DFT results

VHSeS (R3m) was studied in r2SCAN with spin–orbit coupling, where its valence-band spin splitting Δ_v equals 31 meV and its conduction-band spin splitting Δ_c equals 14 meV.

Within r2SCAN+rVV10, C10H10Ag3N3O12S2 (Pc) is found to have a ⟨V_Bader⟩(Ag) of 19.4 Å³, a ⟨V_Bader⟩(C) of 9.6 Å³, a ⟨V_Bader⟩(O) of 15.2 Å³, a ⟨V_Bader⟩(N) of 11.1 Å³, a ⟨V_Bader⟩(H) of 4.0 Å³ and a ⟨V_Bader⟩(S) of 5.0 Å³.

triclinic C12H15ClN2O2S (P-1) was studied in r2SCAN+rVV10 shifted to the HSE06 gap, where its n(589 nm) at 25° from the a axis equals 1.69, its principal refractive index at 589 nm (23° from b) equals 1.81 and its n (λ = 589 nm, E at 35° to c) equals 1.88.

Within DFT-r2SCAN, SrRu2Al9 (P6/mmm) is found to have a mean Bader charge on strontium atoms of 1.39 e, a mean Bader charge on ruthenium atoms of -5.36 e and a mean Bader charge on aluminum atoms of 1.04 e.

monoclinic S5Sb2Tl4 (Cm) was studied in r2SCAN+rVV10, where its energy offset between the first and second valence bands equals 0.21 eV.

Within r2SCAN+U+rVV10, trigonal CsCuI8Mn2 (P-3) is found to have a mean Bader charge on cesium atoms of 0.83 e, a mean Bader charge on copper atoms of 0.62 e, a mean Bader charge on manganese atoms of 1.15 e and a mean Bader charge on iodine atoms of -0.47 e.

CuAg2Au6 (C2/m) was studied in DFT-r2SCAN, where its ε″ (interband, 3 eV) equals 6.3 and its ε″ (interband, 5 eV) equals 4.5.

Within r2SCAN+rVV10, triclinic C4H6N2O4S (P-1) is found to have an energy above the convex hull of 214 meV/atom, an E_coh of 4.58 eV atom⁻¹ and a D_calc of 1.91 g cm⁻³.